At the PBEsol level, Ag4AuSnBi2 (space group P-4m2) shows an average DOS within approximately ±0.4 eV of the Fermi level of 0.353 states/eV per atom. According to PBEsol, a Si-for-Al substitution in RuCu3Al4 (space group P4/mmm) (sublattice concentration 1/16) has a substitution energy of 0.56 eV. At the HISS level, a Re-for-Nb substitution in wolframite-type scandium orthoniobate (12.5% Re-doped) shows a calculated energy gap between occupied and unoccupied states of 2.790 eV, a net spin magnetization integrated over the cell of 2 μB and a largest local magnetic moment (spin contribution) of 1.087 μB. At the r2SCAN level, a neutral Te-on-As antisite (site 1 of 2) in Sc6Sb2As3Te (space group C2/m) (36-atom cell) shows an average DOS within approximately ±0.4 eV of the Fermi level of 0.309 states/eV per atom. At the r2SCAN level, a (110)-oriented MgZr4Cu surface (space group P4/mmm) (slab thickness = 8.8 Å) shows a workfunction of 3.53 eV. At the PBEsol level, a (11-20)-oriented AlTiSiN surface (space group P63mc) (slab thickness = 4.2 Å) (remark: doubtful: the cells may differ in a second way, such as a distortion that only some of them made, so their differences needn't come from the stated change) shows a specific surface energy of 1.08 J m-2. At the HSE12s level, a film, in (11-20) orientation, of In4P3Sb (parent-cubic {110} orientation, thickness of about 11 Å, with replacement of the outermost antimony by arsenic) shows an IP of 5.28 eV. According to LDA, a Si-for-Sb substitution in Ca3NSb (space group P63/mmc) (sublattice concentration 1/6) (remark: doubtful) has a net spin magnetization integrated over the cell of 0.003 μB and a largest local magnetic moment (spin contribution) of 0.000 μB. According to LDA, an I-for-Te substitution (next to 3 Pd) in HfPdTe4 (space group P-3m1) (sublattice concentration 1/16) (remark: doubtful: it includes the strain energy of another functional's geometry) has a substitution energy of -0.22 eV. According to optPBE-vdW, LuWN3 (space group C2/c) (remark: doubtful: it includes the strain energy of another functional's geometry) has an E_form of -1.12 eV atom⁻¹. According to HSE06+D3(BJ), a sheet of Ga4Se3S (space group C2/m) (3 layers) (remark: doubtful) has an EA of 3.56 eV. According to PBEsol, a (100)-oriented MgIrZn2 surface (space group I4/mmm) (slab thickness = 7.6 Å) has a specific surface energy of 1.60 J m-2. According to HISS, a (001)-oriented Ni8Al surface (space group I4/mmm) (slab thickness = 7.0 Å) (remark: doubtful: it includes the strain energy of another functional's geometry) has a specific surface energy of 1.24 J m-2. At the HISS level, a neutral Pd monovacancy (site 3 of 4) in MgHf2Pd9 (space group P4/mmm) (24-atom supercell) shows an average DOS within approximately ±0.4 eV of the Fermi level of 0.205 states/eV per atom. At the HSE06 level, a (010)-oriented Ba2AuN2 surface (space group C2/c) (slab thickness = 8.5 Å) shows a calculated E_gap of 0.30 eV. At the r²SCAN+rVV10 level, Ca3NiIn3Ge2 (space group P-62m) shows a cell volume per atom of 22.0 Å^3/atom.